Computed values

IrPdSi [F-43m] was studied in r2SCAN, where its electron-phonon coupling constant λ equals 0.172 and its electrons' mean free path at 300 K equals 27.89 nm.

Ti3B4 [Immm] was studied in r2SCAN, where its electron-phonon coupling constant λ equals 0.224 and its electrons' mean free path at 300 K equals 12.00 nm.

Within r2SCAN, Au7Sn [Fm-3m] is found to have an electron-phonon coupling constant λ of 0.449 and an electrons' mean free path at 300 K of 9.109 nm.

Ti6SiAs [Pm-3] was studied in PBEsol (remark: doubtful), where its electron-phonon coupling constant λ equals 1.229 and its electrons' mean free path at 300 K equals 0.984 nm.

Nb3W5 [C2] was studied in r2SCAN, where its electron-phonon coupling constant λ equals 0.221 and its electrons' mean free path at 300 K equals 19.18 nm.

TiMo6Ga [Amm2] was studied in r2SCAN, where its electron-phonon coupling constant λ equals 0.820 and its electrons' mean free path at 300 K equals 3.433 nm.

NiCu3 [Cmmm] was studied in PBEsol, where its electron-phonon coupling constant λ equals 0.093 and its electrons' mean free path at 300 K equals 30.11 nm.

Within r2SCAN, ordered Hf0.5Zr0.5Si [Amm2] is found to have an electron-phonon coupling constant λ of 0.170 and an electrons' mean free path at 300 K of 19.45 nm.

Within r2SCAN, Ba2PtZn [Amm2] (in the Sr2PtZn lattice) is found to have an electron-phonon coupling constant λ of 0.600 and an electrons' mean free path at 300 K of 3.234 nm.

Within r2SCAN, WPt [Pmma] (on the lattice of TaPt) is found to have an electron-phonon coupling constant λ of 0.435 and an electrons' mean free path at 300 K of 5.282 nm.

MoTiSiGe3 [C2] was studied in r2SCAN, where its electron-phonon coupling constant λ equals 0.446 and its electrons' mean free path at 300 K equals 4.886 nm.

Within r2SCAN, TiNiSi [C2/m] is found to have an electron-phonon coupling constant λ of 0.429 and an electrons' mean free path at 300 K of 3.489 nm.